With HSE06, we obtain for Ca2MgPt4Al3 (space group P-4m2) an average DOS within approximately ±0.4 eV of the Fermi level of 0.332 states/eV per atom.
With vdW-DF3-opt2, we obtain for TiMo$_{3}$ (space group Cmmm, orthorhombic) (remark: doubtful: the average over energy may be far from the value at the Fermi level itself, and can even change the other way) an average DOS within approximately ±0.4 eV of the Fermi level of 0.873 states/eV per atom.
With EV93, we obtain for Sn substituting for Al (next to 6 Al, 1 Pt and 7 Rh) in Rh5PtAl6 (space group C2/m) (1 in 18) an average DOS within approximately ±0.4 eV of the Fermi level of 0.321 states/eV per atom.
Calculations on Pd$_{8}$PtTe$_{6}$ (space group P1, triclinic) (distant pair) with PBEsol yield an average DOS within approximately ±0.4 eV of the Fermi level of 0.531 states/eV per atom and a pair interaction energy (negative = attractive) of 0.084 eV.
With HSE06, we obtain for a neutral Yb-on-Cd antisite in YbCdGe (space group P31m) (27-atom cell) (remark: doubtful) an average DOS within approximately ±0.4 eV of the Fermi level of 0.085 states/eV per atom.
Calculations on Au substituting for Ir in L12 TaIr3 (space group Pm-3m) (1 in 24) with optB88-vdW yield an average DOS within approximately ±0.4 eV of the Fermi level of 0.389 states/eV per atom.
Calculations on Hf$_{2}$Ti$_{3}$Al$_{2}$C$_{3}$ (space group R3m, rhombohedral) with SOGGA11 yield an average DOS within approximately ±0.4 eV of the Fermi level of 0.338 states/eV per atom.
Calculations on TiNbWAl (space group F-43m, cubic) with PBEsol yield an average DOS within approximately ±0.4 eV of the Fermi level of 0.621 states/eV per atom.
Calculations on Zr$_{10}$Ga$_{3}$Bi$_{3}$ (space group P-62m, hexagonal) with r2SCAN+SOC yield an average DOS within approximately ±0.4 eV of the Fermi level of 0.591 states/eV per atom.
Calculations on a Cu-on-Co substitution (CuCo) in Fe$_{6}$Co$_{2}$PdNi$_{3}$ (space group P2/m, monoclinic) (substituted fraction x = 1/4) with HSE06 yield an average DOS within approximately ±0.4 eV of the Fermi level of 0.359 states/eV per atom, a spin polarization ratio near the Fermi energy of -46.79 %, a total spin moment m$_{s}$ of the cell of 46.56 μ_B and a highest spin magnetic moment among all atomic sites of 3.323 μ_B.
With r2SCAN, we obtain for Mn$_{4}$FePt$_{3}$ (space group Pmmm, orthorhombic) an average DOS within approximately ±0.4 eV of the Fermi level of 0.422 states/eV per atom, a spin polarization ratio near the Fermi energy of -3.99 % and a highest spin magnetic moment among all atomic sites of 3.961 μ_B.
Calculations on Hf$_{3}$Ti$_{2}$Se$_{8}$Te$_{2}$ (space group Cm, monoclinic) with rev-vdW-DF2 yield an average DOS within approximately ±0.4 eV of the Fermi level of 0.292 states/eV per atom.